cubic Al1 N1 (F4̄3m), (111) cleavage, cleaved between atomic layers 1.89 Å apart, one surface Al-terminated and the other N-terminated by r²SCAN+rVV10 on r²SCAN geometries (remark: not checked against measurements) -> peak traction (in rigid separation, estimated at r2SCAN's peak opening) 56.6 GPa
rhombohedral Li1 Nb1 O3 (R3c), (101̄0) cleavage, LiNbO3-type structure, a corrugated cut whose sides interlock by 0.24 Å, with O outermost on one side and Li and O on the other by PBEsol on rescaled r²SCAN geometries (remark: not checked against measurements) -> peak traction (in rigid separation, estimated at r2SCAN's peak opening) 35.4 GPa